Formula  Space group  Functional  Result
trigonal NiLi2Na2F6  P-31m  r2SCAN+U  electron density of states mass 20 m_e; effective density of conduction states at 300 K 2.2e+21 per cm³; distance to the next conduction band of its spin 0.00 eV; distance to the conduction bottom of the other spin 0.81 eV; hole mass 49 m_e; hole density of states mass 29 m_e
monoclinic V3Rb2F8  C2/m  r2SCAN+U  electron density of states mass 0.38 m_e; effective density of conduction states at 300 K 5.9e+18 per cm³; distance to the next conduction band of its spin 1.44 eV; distance to the conduction bottom of the other spin 0.11 eV; hole mass 39 m_e; hole density of states mass 19 m_e
triclinic TiIn2FeO6  P1  r2SCAN+U  electron density of states mass 0.41 m_e; effective density of conduction states at 300 K 6.7e+18 per cm³; distance to the next conduction band of its spin 0.31 eV; hole density of states mass 34 m_e; effective density of valence states at 300 K 5e+21 per cm³; distance to the next valence band of its spin 1.14 eV
monoclinic In2HgNa2Br6  C2/m  r2SCAN+rVV10  electron density of states mass 0.57 m_e; effective density of conduction states at 300 K 1.1e+19 per cm³; distance to the next conduction band 1.03 eV; hole mass 2.4 m_e; hole density of states mass 4.6 m_e; effective density of valence states at 300 K 2.4e+20 per cm³
orthorhombic Bi3Eu2SrNa3  Amm2  r2SCAN+rVV10  electron density of states mass 0.12 m_e; effective density of conduction states at 300 K 1.1e+18 per cm³; distance to the next conduction band of its spin 0.32 eV; hole mass 22 m_e; hole density of states mass 10 m_e; effective density of valence states at 300 K 8.4e+20 per cm³
monoclinic TiSrGeO5  P2_1/c  DFT-r2SCAN  electron density of states mass 1.6 m_e; effective density of conduction states at 300 K 5.1e+19 per cm³; distance to the next conduction band 0.12 eV; hole mass 3.4 m_e; hole density of states mass 7.0 m_e; effective density of valence states at 300 K 4.7e+20 per cm³
Ca5As3H  P63/mcm  DFT-r2SCAN  electron density of states mass 3.1 m_e; effective density of conduction states at 300 K 1.3e+20 per cm³; distance to the next conduction band 0.00 eV; hole mass 0.24 m_e; hole density of states mass 0.24 m_e; effective density of valence states at 300 K 3e+18 per cm³
monoclinic Cu2KICl2  P2_1/m  r2SCAN+rVV10  electron density of states mass 0.42 m_e; effective density of conduction states at 300 K 6.8e+18 per cm³; distance to the next conduction band 1.20 eV; hole mass 7.8 m_e; hole density of states mass 9.4 m_e; effective density of valence states at 300 K 7.2e+20 per cm³
Th2N2Se  P63/mmc  DFT-r2SCAN  electron density of states mass 0.59 m_e; effective density of conduction states at 300 K 1.1e+19 per cm³; distance to the next conduction band 0.28 eV; hole mass 0.97 m_e; hole density of states mass 2.4 m_e; effective density of valence states at 300 K 9.6e+19 per cm³
cubic ScTl2LiCl6  Fm-3m  r2SCAN+rVV10  electron density of states mass 8.8 m_e; effective density of conduction states at 300 K 6.6e+20 per cm³; distance to the next conduction band 0.00 eV; hole mass 1.6 m_e; hole density of states mass 8.2 m_e; effective density of valence states at 300 K 5.9e+20 per cm³
C12H15N3O4  P1  r2SCAN+rVV10  electron density of states mass 12 m_e; effective density of conduction states at 300 K 1e+21 per cm³; distance to the next conduction band 0.27 eV; hole mass 5.8 m_e; hole density of states mass 7.6 m_e; effective density of valence states at 300 K 5.2e+20 per cm³
Na2ZnPt2O6  C2/m  DFT-r2SCAN  electron density of states mass 2.9 m_e; effective density of conduction states at 300 K 1.2e+20 per cm³; distance to the next conduction band 0.47 eV; hole mass 4.7 m_e; hole density of states mass 6.6 m_e; effective density of valence states at 300 K 4.3e+20 per cm³
orthorhombic La3GeS6  Cmc2_1  r2SCAN+rVV10  electron density of states mass 2.6 m_e; effective density of conduction states at 300 K 1e+20 per cm³; distance to the next conduction band of its spin 1.05 eV; hole mass 4.2 m_e; hole density of states mass 6.9 m_e; effective density of valence states at 300 K 4.5e+20 per cm³
trigonal PaInRbCl6  P-31c  r2SCAN+rVV10  electron density of states mass 13 m_e; effective density of conduction states at 300 K 1.2e+21 per cm³; distance to the next conduction band of its spin 0.00 eV; distance to the conduction bottom of the other spin 0.30 eV; hole density of states mass 21 m_e; effective density of valence states at 300 K 2.4e+21 per cm³
Sr2PuHfO6  C2/m  DFT-r2SCAN  electron density of states mass 5.4 m_e; effective density of conduction states at 300 K 3.1e+20 per cm³; distance to the next conduction band of its spin 0.39 eV; distance to the conduction bottom of the other spin 1.06 eV; hole mass 8.2 m_e; hole density of states mass 8.8 m_e
InGaF4  C2/c  DFT-r2SCAN  electron density of states mass 1.3 m_e; effective density of conduction states at 300 K 3.6e+19 per cm³; distance to the next conduction band 0.80 eV; hole mass 1.3 m_e; hole density of states mass 1.5 m_e; effective density of valence states at 300 K 4.7e+19 per cm³
Ag3AsS4  Pmn21  DFT-r2SCAN  electron density of states mass 0.18 m_e; effective density of conduction states at 300 K 2e+18 per cm³; distance to the next conduction band 0.67 eV; hole mass 1.1 m_e; hole density of states mass 2.0 m_e; effective density of valence states at 300 K 7e+19 per cm³
BaNbF6  R-3m  DFT-r2SCAN  electron density of states mass 6.0 m_e; effective density of conduction states at 300 K 3.7e+20 per cm³; distance to the next conduction band of its spin 0.00 eV; distance to the conduction bottom of the other spin 0.44 eV; hole mass 36 m_e; hole density of states mass 22 m_e
monoclinic C16H13FN2O6  P2_1  r2SCAN+rVV10  electron density of states mass 17 m_e; effective density of conduction states at 300 K 1.7e+21 per cm³; distance to the next conduction band 0.00 eV; hole density of states mass 21 m_e; effective density of valence states at 300 K 2.5e+21 per cm³; distance to the next valence band 0.00 eV
KAg2Hg2F7  Imm2  DFT-r2SCAN  electron density of states mass 0.52 m_e; effective density of conduction states at 300 K 9.4e+18 per cm³; distance to the next conduction band 1.68 eV; hole mass 27 m_e; hole density of states mass 30 m_e; effective density of valence states at 300 K 4.2e+21 per cm³
Y3Ga5O12  Ia-3d  DFT-r2SCAN  electron density of states mass 0.35 m_e; effective density of conduction states at 300 K 5.1e+18 per cm³; distance to the next conduction band 1.08 eV; hole mass 5.8 m_e; hole density of states mass 14 m_e; effective density of valence states at 300 K 1.4e+21 per cm³
monoclinic Np2AgRb3S6  C2/m  r2SCAN+rVV10  electron density of states mass 12 m_e; effective density of conduction states at 300 K 1.1e+21 per cm³; distance to the next conduction band of its spin 0.02 eV; hole mass 7.4 m_e; hole density of states mass 8.5 m_e; effective density of valence states at 300 K 6.3e+20 per cm³
triclinic C18H14N4O2  P-1  r2SCAN+rVV10  electron density of states mass 1.9 m_e; effective density of conduction states at 300 K 6.5e+19 per cm³; distance to the next conduction band 0.41 eV; hole mass 8.8 m_e; hole density of states mass 9.8 m_e; effective density of valence states at 300 K 7.7e+20 per cm³
monoclinic K2VO6P  P2_1/c  DFT-r2SCAN  electron density of states mass 20 m_e; effective density of conduction states at 300 K 2.2e+21 per cm³; distance to the next conduction band 0.00 eV; hole mass 29 m_e; hole density of states mass 21 m_e; effective density of valence states at 300 K 2.5e+21 per cm³